Simulation summary

tetragonal MgTiPt2 [P4/mmm] by r²SCAN -> volume per atom 15.5 Å3/atom